DFT results

Formula, Symmetry, Theory, Hyperbolic bandwidth [eV], Average interband ε₂ between 800 and 2500 nm
SrPdCu2Ga4, R-3m, DFT-r2SCAN, 0.58, 25